1. RbMg6(BF4)F12 [C2/m, monoclinic]: DFT (r2SCAN) bulk modulus 45 GPa
2. BiAsO3 [Pna21, orthorhombic]: DFT (r2SCAN) calculated band gap 3.35 eV